Crystal; Symmetry; Method; Heat of formation [eV/atom]
AlIr3LiSn2Ta3; Imm2; r²SCAN; -0.67
O6RuZr2; P4_2/mnm; r²SCAN; -2.76
Al2Co2S5; Pm; r²SCAN+rVV10; -0.91
CuRu2OI6; P2/m; r²SCAN+rVV10; -0.23